{"compound": "HgNa2SI", "space_group": "P4/mmm, no. 123", "method": "PET-OMAD-S (machine-learned potential)", "shear modulus (Hill average) [GPa]": 10.37, "Young's modulus (Hill average) [GPa]": 26.97, "highest zone-centre vibration of the computed cell [cm⁻¹]": 292.2}
{"compound": "NiSi2", "space_group": "Fm-3m", "system": "Fe substituting for Ni, 1 in 16", "method": "DFT (LDA)", "remark": "doubtful: it includes the strain energy of another functional's geometry", "substitution energy [eV]": -0.84}
{"compound": "aluminum monotelluride", "system": "nanosheet", "method": "DFT (r2SCAN)", "lattice constant a [Å]": 4.084, "lattice constant b [Å]": 10.20, "mean distance to the nearest neighbour [Å]": 2.615, "height between the outermost atoms [Å]": 3.579, "mean distance from Al to its 4 nearest neighbours [Å]": 2.655}
{"compound": "ordered WS1.5Se0.5", "space_group": "P3m1, no. 156", "system": "P_S (site 3 of 3), 1 in every 12 substituted", "method": "PBE+D3(BJ)", "substitution energy [eV]": 1.71}
{"compound": "TaLaBa2O6", "space_group": "C2/m, no. 12", "system": "Ag_Ba, 1 in every 8 substituted", "method": "DFT-PBEsol", "calculated widest gap near the Fermi level [eV]": 3.188, "calculated gap between filled and empty levels [eV]": 0.289}
{"compound": "tetragonal barium peroxide", "space_group": "I4/mmm, no. 139", "system": "Cl_O, 6.25% Cl doping", "method": "DFT (LDA)", "net spin moment of the cell [μB]": 1, "largest spin moment on one atom [μB]": 0.238}
{"compound": "ordered GaTe0.5Se0.5", "space_group": "P-6m2, no. 187", "method": "PET-OMat-S+D3(BJ) (machine-learned potential)", "shear modulus (Hill average) [GPa]": 17.08, "Young's modulus (Hill average) [GPa]": 43.06, "elastic constant C11 [GPa]": 78.59, "elastic constant C12 [GPa]": 22.14, "elastic constant C13 [GPa]": 11.44, "elastic constant C33 [GPa]": 40.25}
{"compound": "alpha-cristobalite silica", "system": "(001) slab, 7.0 Å thin film", "expt.": "SiO2 (amorphous): electron affinity = 0.9 eV (300 K, approximate)", "method": "DFT-PBEsol", "electron affinity [eV]": 4.47}
{"compound": "IrMnB4", "space_group": "Pmm2, no. 25", "system": "(110) slab, 4.8 Å thin film", "method": "DFT-PBE", "remark": "doubtful", "surface energy [J/m2]": 2.02}
{"compound": "ordered Ba0.5Sr0.5Hf0.75Zr0.25O3", "space_group": "P4mm, no. 99", "method": "DFT-PBEsol", "density [g/cm³]": 7.426, "mean distance to the nearest neighbour [Å]": 2.230, "lattice constant a [Å]": 5.854, "lattice constant c [Å]": 8.278, "mean distance from Hf to its 6 nearest neighbours [Å]": 2.067, "mean distance from Zr to its 6 nearest neighbours [Å]": 2.076}
{"compound": "TiY3O6", "space_group": "P-62m, no. 189", "system": "P_O (next to 2 Ti), 5.56% P doping", "method": "DFT (r2SCAN)", "lattice constant a [Å]": 6.905, "lattice constant c [Å]": 4.287, "mean distance from the doped site to its 2 nearest neighbours [Å]": 2.284, "change in volume per atom [%]": 3.433}
{"compound": "cadmium stannate", "system": "(010) thin film, with a thickness of about 10 Å", "method": "DFT-PBEsol", "electron affinity [eV]": 5.27}
{"compound": "ordered CsCl0.5Br0.5", "space_group": "R-3m, no. 166", "system": "(10-10) slab, 5.9 Å thin film", "method": "DFT-PBEsol", "calculated smallest direct gap [eV]": 3.963}
{"compound": "Al2PAs", "space_group": "P3m1", "method": "HSE06@PBE", "calculated widest gap near the Fermi level [eV]": 2.391, "calculated gap between filled and empty levels [eV]": 2.391}
{"compound": "ZnMnS2", "space_group": "P4/mmm, no. 123", "system": "Cu_Mn, 1 in every 8 substituted", "method": "DFT (r2SCAN)", "density of states within about 0.4 eV of the Fermi level [states/eV per atom]": 0.187, "spin polarisation near the Fermi level [%]": 34.65, "net spin moment of the cell [μB]": 32.67, "largest spin moment on one atom [μB]": 4.116}
{"compound": "Al3CoRu2", "space_group": "Cmmm, no. 65", "system": "(100) slab, 6.2 Å thin film", "method": "DFT-PBEsol", "work function [eV]": 4.82}
{"compound": "skippenite (Bi2Se2Te)", "system": "nanosheet, layer count 3", "method": "PBE+D3(BJ)", "cleavage energy [J/m2]": 0.43}
{"compound": "gallium(II) sulfide", "space_group": "R-3m, no. 166", "system": "nanosheet, layer count 3", "method": "HSE06@PBE", "electron affinity [eV]": 3.55}
{"compound": "Ga6PN5", "space_group": "Cm", "method": "DFT-PBEsol", "lattice constant a [Å]": 5.695, "lattice constant b [Å]": 9.896, "lattice constant c [Å]": 5.685, "density [g/cm³]": 5.701, "mean distance to the nearest neighbour [Å]": 1.979, "β of the conventional cell [°]": 109.2}
{"compound": "InBi2Sb3Te9", "space_group": "Cm, no. 8", "method": "PET-OMAD-S+D3(BJ) (machine-learned potential)", "remark": "without LO-TO splitting", "highest zone-center phonon frequency [cm-1]": 157}
{"compound": "willemite-II silicon nitride", "system": "Ga_Si, 1 in every 12 substituted", "method": "DFT (LDA)", "remark": "doubtful", "net spin moment of the cell [μB]": 1}
{"compound": "ordered Al0.25In0.75P", "space_group": "P-43m, no. 215", "method": "WC", "shear modulus (Hill average) [GPa]": 34.55, "Young's modulus (Hill average) [GPa]": 89.10, "energy of mixing from AlP and InP in the F-43m structure [meV/atom]": 7.914, "Poisson's ratio (Hill average)": 0.289, "Vickers hardness (empirical estimate) [GPa]": 5.217, "longitudinal speed of sound in a polycrystal [km/s]": 5.266}
{"compound": "Zn5CdSTe5", "space_group": "P3m1, no. 156", "system": "Al_Cd, 1 in every 4 substituted", "method": "DFT-PBEsol", "remark": "doubtful: the moment doesn't fit the electron count, so bands are partly filled on this k-mesh", "net spin moment of the cell [μB]": 0.554, "largest spin moment on one atom [μB]": 0.026}
{"compound": "Co2Cu2Al", "space_group": "Imm2", "method": "DFT (LDA)", "density of states within about 0.2 eV of the Fermi level [states/eV per atom]": 0.690, "spin polarisation near the Fermi level [%]": -37.41, "largest spin moment on one atom [μB]": 1.420}
{"compound": "lanthanum yttrium oxide", "space_group": "C2/m, no. 12", "method": "hybrid DFT (HSE06)", "calculated smallest direct gap [eV]": 5.526}
{"compound": "TaW2", "space_group": "Fmmm", "method": "PET-OMat-S (machine-learned potential)", "formation energy [eV/atom]": -0.07}
{"compound": "lutetium nickel borocarbide", "space_group": "I4/mmm, no. 139", "system": "(100) slab, 5.2 Å thin film", "method": "DFT (r2SCAN)", "density of states within about 0.2 eV of the Fermi level [states/eV per atom]": 0.549}
{"compound": "monoclinic silver carbonate", "system": "(001) slab, 9.8 Å thin film", "method": "HSE06@PBE", "calculated smallest direct gap [eV]": 2.616}
{"compound": "beryllium telluride", "space_group": "F-43m, no. 216", "expt.": "band gap = 2.8 eV", "method": "HSE06@PBE", "calculated band gap [eV]": 2.58}
{"compound": "Bi2Mg2Ca", "space_group": "P-3m1, no. 164", "system": "(11-20) slab, 9.5 Å thin film", "method": "HSE06@PBE", "calculated band gap [eV]": 1.10}
{"compound": "HfSSe", "system": "neutral Hf vacancy (next to 4 S and 2 Se) in a sheet, 36-atom cell", "method": "AM05", "remark": "doubtful: the moment doesn't fit the electron count, so bands are partly filled on this k-mesh", "net spin moment of the cell [μB]": 1.521, "largest spin moment on one atom [μB]": 0.448}
{"compound": "Al4N3P", "space_group": "P3m1", "method": "DFT-PBEsol", "elastic constant C33 [GPa]": 275.7, "elastic constant C44 [GPa]": 63.31}